According to SG4, K$_3$Na$_3$BiSb (space group Cm, monoclinic) (remark: doubtful: it includes the strain energy of another functional's geometry) has a formation energy from the elements of -0.35 eV/atom.

According to r2SCAN meta-GGA, Ba$_2$Mg$_2$ScBi$_4$ (space group C2/m, monoclinic) has a calculated bandgap energy of 0.00 eV.